First-principles data

CrPtTe2 [P-3m1] by GGA-PBE (remark: doubtful: it includes the strain energy of another functional's geometry) -> ΔE_f -0.1 eV atom⁻¹
hexagonal ZrMoS4 [P-6m2], Br_S defect (next to 3 Mo), 1 of 16 replaced by PBE+D3(BJ) (remark: doubtful) -> DOS within ~0.4 eV of E_F 0.248 states/eV per atom
MoReSe2S2, sheet by DFT-LDA (remark: doubtful: it includes the strain energy of another functional's geometry) -> ΔE_f -0.6 eV atom⁻¹
monoclinic Ni3In2Bi2 [C2/m], (001) surface, 10.5 Å thick by GGA-PBE -> work function Φ 3.9 eV
trigonal MoTiSe2Te2 [P3m1] by r²SCAN+D3(BJ) -> unit-cell edge length a 3.509 Å, lattice constant c 13.37 Å
trigonal CdHgTe2 [P3m1], (11-20) surface, 4.6 Å thick by GGA-PBE -> theoretical bandgap 2.1 eV
cubic Na3SbS4, (001) surface, 17.8 Å thick by HSE06@PBE -> theoretical bandgap 3.1 eV
monoclinic GeSiO4 [P2_1/c], (001) surface, 9.4 Å thick by HSEsol -> theoretical bandgap 4.5 eV
trigonal ZrSnTe4 [P-3m1] by r²SCAN+D3(BJ) -> unit-cell edge length a 4.052 Å, lattice constant c 13.46 Å
rhombohedral ScSbSeTe2 [R3m], Sb_Te^0 defect (next to 3 Sb), (0001) biaxial strain ε = -1% (indexed on the ordered crystal's axes), 35 atoms per cell, elemental reference states by GGA-PBEsol -> energy of formation 0.1 eV
MnP-type NiSi [Pnma], (001) surface, 11.0 Å film by MACE-MPA-0 (machine-learned potential) -> surface formation energy 1.9 J/m^2
hexagonal Y8Bi3SbS6 [P-6m2] by revPBE -> theoretical bandgap 0.0 eV
monoclinic Ga5AlN6 [Cm], Zn_Ga defect (site 3 of 5), with 20% zinc by revPBE+D3 -> theoretical largest gap near E_F 1.958 eV, theoretical energy gap between occupied and unoccupied states 0.000 eV
orthorhombic BN [Fmm2], free-standing 2D crystal, 3 layers thick by DFT-LDA (remark: doubtful: this method may have relaxed the cell to another structure than the given one) -> electron effective mass m* 0.50 m_e
rhombohedral KBiO3 [R-3c], (11-20) surface, 6.0 Å thick by GGA-PBE -> surface formation energy 0.5 J/m^2
tetragonal Fe2B [I4/mcm], (101) surface, 4.8 Å film by GGA-PBEsol -> mean distance to the closest neighbouring atom 2.049 Å, z_max − z_min of the slab's atomic positions 3.590 Å, smallest interatomic separation 1.987 Å
monoclinic In3GaSe4 [Pm], free-standing 2D crystal, 1 ML by PBE+D3(BJ) -> energy of cleavage 0.3 J/m^2
monoclinic SnPbSi4C5Ge [Cm] by DFT-LDA -> ΔE_f 0.5 eV atom⁻¹
Sn4Ge7Si [P3m1], neutral Sn vacancy (site 3 of 4), 36-atom cell, from the pure elements by GGA-PBEsol -> energy of formation 1.9 eV
trigonal Ga2AlAs3 [P3m1], (11-20) surface, 10.2 Å thick by PBE+D3 -> theoretical minimum vertical band gap 1.120 eV
L12 Pd3Fe, (111) surface, 4.4 Å thick by GGA-PBE -> magnetic moment 1.0 Bohr magnetons per atom
rhombohedral Li2SbAsO6 [R3] by r²SCAN -> cell volume per atom 10 Å3/atom
trigonal Ge3SSeTe [P3m1] by SevenNet-l3i5 (machine-learned potential) (remark: doubtful: it relaxed to a cell whose proportions differ from the given one's by over 8%) -> C11 72.99 GPa, C12 27.94 GPa, C13 18.82 GPa, C33 18.69 GPa, C44 0.74 GPa
monoclinic AgCu6 [C2/m], (001) surface, 5.7 Å thick by GGA-PBEsol -> work function Φ 4.5 eV
cubic EuTe [Fm-3m], (001) surface, 6.4 Å thick by GGA-PBEsol -> work function Φ 3.1 eV; vs measured: EuTe (Fm-3m): work function = 3.6 eV
LaZn3Pb2 [P6/mmm] by GGA-PBEsol (remark: doubtful) -> DOS within ~0.4 eV of E_F 0.524 states/eV per atom
orthorhombic PtNiSi2 [Pmn2_1], (100) surface, 5.2 Å thick by GGA-PBE -> work function Φ 4.7 eV
NiAs-type CrSb [P63/mmc], (10-10) surface, 13.9 Å film by PET-OMat-S (machine-learned potential) -> surface formation energy 0.9 J/m^2
tetragonal Hf3ZrO8 [I-42m], V_O^0 defect (4-fold site), 24-site supercell by HSE06@PBE -> theoretical largest gap near E_F 3.390 eV, theoretical energy gap between occupied and unoccupied states 2.029 eV
trigonal Hf3SSe5 [P3m1], V_S^0 defect, 63-site supercell by r²SCAN+rVV10 -> largest local magnetic moment (spin contribution) 0.000 Bohr magnetons
stannite-type Cu2HgSiTe4 by PBEsol0 -> theoretical largest gap near E_F 1.369 eV, theoretical energy gap between occupied and unoccupied states 1.369 eV
hexagonal BaS [P6_3/mmc], (11-20) surface, 4.4 Å thick by r²SCAN -> E_vac − E_VBM 4.8 eV; vs measured: BaS (cubic, Fm-3m): ionisation energy = 4.9 eV (298 K, photoelectric threshold)